DFT results

With transition-state theory on optB88-vdW//r²SCAN+rVV10, we obtain for the reaction [C4H9S]* + Y(MeCp)3 → MeCp* + [C4H9S]Y(MeCp)2 (Y(MeCp)3 = tris(methylcyclopentadienyl)yttrium) at a full inhibitor layer of butanethiol (bound by BuSH + OH* → C4H9S* + H2O; 3.3 per nm²) on amorphous HfO2 with 6.7 OH per nm² (1.19 nm² cell, gas at 10 Pa) (remark: not checked against measurements; in the adsorbed product the ligand only bridges to the surface; one patch of a glass that a learned potential made; with estimated vibrations) an Ea,des of the gaseous product at 250 °C (Arrhenius) of 1.69 eV and a lg(k_des/s⁻¹) for gaseous product desorption, T = 250 °C of 5.0.
Calculations on the reaction C6H15Si* + H2O → C6H16OSi + H* at a full inhibitor layer of butyl(dimethylamino)dimethylsilane (bound by SiMe2(nBu)(NMe2) + H* → SiC6H15* + C2H7N; 2.1 per nm²) on amorphous SiO2 with 4.1×10¹⁴ OH/cm² (1.45 nm² supercell, gas pressure 10 Pa) with transition-state theory on r²SCAN+rVV10 (remark: this method missed its lab check on layers' densities and losses; one patch of a glass that a learned potential made; the slab has a lower form) yield an Ea,des of the gaseous product at 250 °C (Arrhenius) of 0.99 eV, a log10 of the attempt frequency for desorption of the volatile product in s⁻¹ at 250 °C of 18.9 and a lg(k_des/s⁻¹) for gaseous product desorption, T = 250 °C of 9.4.